First-principles data

- SiO2 layer on the 4H-SiC(11-20) surface, O atom (bonded to 1 C at 1.20 Å; bonded to the added C; 1.8 Å into the amorphous SiO2 from the interface) at interstitial C (charge 0; 0.8 Å into the amorphous SiO2 from the interface) in a stack: PBEsol ΔSCF on HSE06 geometries (remark: atoms' shifts narrowly missed their lab check; one small model of the interface; atoms move off their sites) core-level O 1s binding-energy shift (relative to the same atom without the defect) -0.91 eV, initial-state part of the O 1s shift (relative to the same atom without the defect) -0.72 eV, final-state (screening) part of the O 1s shift (relative to the same atom without the defect) -0.19 eV
- P42/nmc HfO2 containing 3.12 cation% Si and non-compensating O vacancies on 3.12% of the O sublattice, no applied stress, one SQS realization with cell contents Hf31SiO62: r2SCAN+rVV10 (remark: not checked against measurements; the cell is held, and may deform if free) mean optical permittivity 5.03
- Hf(NMe2)4 adsorbed on TiN(111), with a full layer of O in the places of the next N, and H on one O in three, molecular adsorption, coverage 0.62 nm⁻²: r2SCAN+rVV10 (remark: an idealized termination; at best metastable, as a reacted form is lower in r2SCAN+rVV10) deformation energy of the surface 0.01 eV, deformation energy of the adsorbate 0.06 eV, interaction energy of the deformed adsorbate and surface -0.99 eV, nonlocal dispersion term of the adsorption energy -0.67 eV
- the gas-phase dissociative electron attachment e⁻ + SbH2(OEt) → SbH2 + OEt⁻: PBE0-D3(BJ)//ωB97X-D3(BJ) (remark: not checked against measurements) thermochemical threshold energy at 0 K 1.08 eV
- rearranged form of bare monoclinic HfO2(001), after replacing 2.8 O per nm² by 2 F each, reaction O(surface) + F2(g) → 2 F(surface) + 1/2 O2(g), 1.05 nm² cell: HSE06//r2SCAN+rVV10 (remark: not checked against measurements) mean reaction energy (from zero up to this coverage) -5.76 eV
- fully H-covered Si(111) (one terminal H per top Si), F atom (in CHF2; bonded to C; one of 2 alike) of reacted CF2 (turned into CHF2 (with H from the slab, on Si)), adsorption density 0.87 nm⁻²: r2SCAN ΔSCF on r2SCAN+rVV10 geometries (remark: not checked against measurements; other products may be lower) core-level F 1s binding-energy shift (relative to F bonded to C in gaseous CF2) -4.24 eV, initial-state part of the F 1s shift (relative to F bonded to C in gaseous CF2) -1.93 eV, final-state (screening) part of the F 1s shift (relative to F bonded to C in gaseous CF2) -2.31 eV
- alpha-aluminium oxide, point defect Be_Al, q = -1, Be relaxed off-site, no electron–phonon scattering, defect density 1e20 cm⁻³, isotropic average: r2SCAN + T-matrix and Boltzmann transport (remark: this method missed its lab check on dopants that give free carriers; the defect's scattering is probably a little low) reduction of the lattice thermal conductivity at 300 K 12 %, added thermal resistivity at 300 K 3.6 m K/kW
- gas-phase dissociative ionization e⁻ + ZnCl2(OMe2) → ZnCl(OMe2)⁺ + Cl + 2 e⁻: PBE0-D3(BJ)//ωB97X-D3(BJ) (remark: not checked against measurements) thermochemical threshold energy at 0 K 10.91 eV